Simulation summary

A (100) slab of La2AgCu in Pmn2_1 (9.4 Å thick layer) was studied in r2SCAN+SOC, where its work function equals 3.12 eV.